{"compound": "CaPd2Ag4", "space_group": "I4/mmm, tetragonal", "method": "DFT-PBEsol", "electronic DOS in a window of about ±0.2 eV centered on the Fermi energy [states/eV per atom]": 0.327, "VRH shear modulus G [GPa]": 32.86, "Young's modulus E in the Hill approximation [GPa]": 89.53, "single-crystal elastic constant C11 [GPa]": 140.6, "single-crystal elastic constant C12 [GPa]": 108.1, "single-crystal elastic constant C13 [GPa]": 71.82}
{"compound": "epsilon-titanium monoxide", "method": "v2-sregTM", "electronic DOS in a window of about ±0.2 eV centered on the Fermi energy [states/eV per atom]": 0.125}
{"compound": "InB3As2SbP", "space_group": "Pm, monoclinic", "method": "r2SCAN+rVV10", "electronic DOS in a window of about ±0.2 eV centered on the Fermi energy [states/eV per atom]": 0.210}
{"compound": "Ga (gallium)", "space_group": "Cmcm, orthorhombic", "method": "DFT-PBEsol", "electronic DOS in a window of about ±0.2 eV centered on the Fermi energy [states/eV per atom]": 0.355, "mean carrier speed at the Fermi energy [10⁵ m/s]": 13.86}
{"compound": "CaN2", "space_group": "I4/mmm", "system": "on the lattice of SrN2", "method": "r2SCAN+D3(BJ)", "electronic DOS in a window of about ±0.2 eV centered on the Fermi energy [states/eV per atom]": 0.502, "mean carrier speed at the Fermi energy [10⁵ m/s]": 4.895, "directionally averaged bare plasma frequency [eV]": 4.801, "ab-plane unscreened plasma frequency [eV]": 3.974, "bare c-axis plasma frequency ω_p,c [eV]": 6.128, "direction-averaged ρλ [10⁻¹⁶ Ω m²]": 11.67}
{"compound": "3R-tantalum(IV) sulfide", "space_group": "R3m, rhombohedral", "system": "+2% biaxial strain in the (0001) plane, other dimensions held", "method": "r2SCAN+rVV10", "electronic DOS in a window of about ±0.2 eV centered on the Fermi energy [states/eV per atom]": 0.805, "mean carrier speed at the Fermi energy [10⁵ m/s]": 2.481, "energy difference ΔE with respect to the unstrained lattice [meV per atom]": 12.92, "average in-plane stress (σ_xx + σ_yy)/2 (tensile > 0) [GPa]": 5.230}
{"compound": "HfAu2", "space_group": "P6/mmm", "system": "on the lattice of HfCu2", "method": "r2SCAN+SOC", "electronic DOS in a window of about ±0.2 eV centered on the Fermi energy [states/eV per atom]": 0.444, "mean carrier speed at the Fermi energy [10⁵ m/s]": 6.031}
{"compound": "CaCo2Si2", "space_group": "I4/mmm, tetragonal", "method": "DFT-PBEsol", "electronic DOS in a window of about ±0.2 eV centered on the Fermi energy [states/eV per atom]": 0.420, "directionally averaged bare plasma frequency [eV]": 4.094, "ab-plane unscreened plasma frequency [eV]": 3.676, "bare c-axis plasma frequency ω_p,c [eV]": 4.823, "direction-averaged ρλ [10⁻¹⁶ Ω m²]": 14.92, "ρ_0λ within the basal plane [10⁻¹⁶ Ω m²]": 17.08}